Calculated properties

(010) orthorhombic Al3Hf2 surface (No. 43), Al termination above Hf and, on the other side, Hf termination above Al by DFT (r2SCAN) => mean specific surface energy 2.20 J/m², isotropic part of the mean tensile surface stress 1.4 N/m
orthorhombic CsBF4 (cesium tetrafluoroborate) (No. 62), H_i by DD-RSH-CAM => (-/+) transition level above the valence band 10.06 eV, (-/+) transition level below the conduction band 4.86 eV
(11-20) delafossite copper indium oxide surface, CuInO2 termination above CuInO2 by DFT (r2SCAN) => lowest empty surface level below the bottom of the conduction band 0.24 eV, direction-averaged surface stress (tensile positive) 0.7 N/m
(0001) hexagonal Sn6Mn6Tb surface (No. 191), 2 Sn termination above Sn by DFT (r2SCAN) => WF 4.55 eV
CaFe2O4-type strontium yttrium oxide, Zr_Y, direct coordinates 0.08 0.25 0.89, Wyckoff symbol 4c by r²SCAN with HSE06 band edges (remark: further charges may be stable) => zero-phonon line energy E_ZPL for capture of a hole by the defect with charge 0 4.78 eV, relaxation energy for hole capture in charge state 0 1.02 eV, average phonon energy ⟨ħω⟩ for hole trapping at a defect of charge 0 63 meV, S (Huang–Rhys, lower bound) for h⁺ capture at q = 0 16.0, classical barrier ΔEb for non-radiative hole capture in the 0 charge state 3.48 eV, luminescence peak if a centre of charge 0 captures a hole radiatively 3.76 eV
2H-aluminum nitride, Zn_Al–Ti_Al by PBE0 => pair binding energy (Ti_Al^+ + Zn_Al^0 → (Ti_Al-Zn_Al)^+, > 0 is attractive) 0.18 eV, pair binding energy (Ti_Al^+ + Zn_Al^- → (Ti_Al-Zn_Al)^0, > 0 is attractive) 0.68 eV, pair binding energy (Ti_Al^0 + Zn_Al^- → (Ti_Al-Zn_Al)^-, > 0 is attractive) 0.14 eV
orthorhombic P2O5 (phosphorus pentoxide) (No. 43), Cu_i, in the growth regime where the defect forms most readily by r²SCAN with HSE06 band edges => ΔHf (EF = E_VBM + Eg/2) 1.45 eV
CaGeO3 (I41/a), Ca on Ge's site, site 4b at 0 0.25 0.62 by r²SCAN with HSE06 band edges (remark: further charges may be stable) => luminescence band width at room temperature for capture of an electron by the defect with charge -1 0.75 eV